First-principles data

Task: estimate the DFT-r2SCAN result for BiRuS (P21/c).
Answer: mean on-site force constant Φii of Bi 168 N/m, mean on-site force constant Φii of Ru 253 N/m and mean on-site force constant Φii of S 188 N/m

Task: estimate the DFT-r2SCAN result for Zr3CN2 (P-3m1).
Answer: electrical resistivity along the a axis at 300 K 16 μΩ-cm and ρ (I ∥ c) at 300 K 16 μΩ-cm

Task: estimate the r2SCAN+rVV10 result for Bi5SrO9 (P1).
Answer: V/N 17.0 Å^3/atom

Task: estimate the DFT-r2SCAN result for Ca2MgAs2 (Cmc21).
Answer: index of refraction for a-polarized light 2.797, nb 2.791 and refractive index for light polarized along the c axis 2.778

Q: What does r2SCAN with spin–orbit coupling give for holes in 1:2 ordered perovskite barium magnesium niobium oxide?
A: The thermoelectric power (TEP) at 600 K with doping of 1e+18 per cubic centimetre is 809 μV/K, the thermoelectric power (TEP) at 600 K with doping of 1e+19 per cubic centimetre is 611 μV/K, the thermoelectric power (TEP) at 600 K with doping of 1e+20 per cubic centimetre is 412 μV/K and the thermoelectric power (TEP) at 600 K with doping of 1e+21 per cubic centimetre is 215 μV/K.

Q: What does DFT-r2SCAN give for SbO(AsO4) (P212121) (at 300 K)?
A: The median group velocity of heat-carrying phonons along the direction of highest thermal conductivity is 2.4 km s⁻¹ and the τ_median of heat carriers along the axis of largest κ is 18 ps.

Q: What does r2SCAN+U+rVV10 give for Fe(NH3)2C2O4 (C2/c)?
A: The percentage lattice strain Δa/a at 1% volume dilatation is 0.45, the Δb/b (%) per 1% ΔV/V is 0.64 and the percentage change in lattice constant c for a volume change of 1% is 0.16.

Task: estimate the r2SCAN+rVV10 result for Sc2Te3 (P-31c).
Answer: centroid of the Sc-projected phonon DOS 186 cm^-1 and centroid of the Te-projected phonon DOS 102 cm^-1